Computed values

When Si3GeC2 [P21] is calculated with GFN1-xTB (tight binding) (remark: doubtful: the cell and its end members may not have kept one structure), the energy of mixing from SiGe and SiC in the Cmc21 structure is 35.09 meV/atom.